Calculated properties

monoclinic Ga4NP2As (#8), Si_N, 1 out of 4; r2SCAN; lattice constant a: 12.48 Å; lattice constant b: 3.755 Å; lattice constant c: 6.560 Å; mean distance from the doped site to its 4 nearest neighbours: 2.380 Å; change in volume per atom: 3.731 %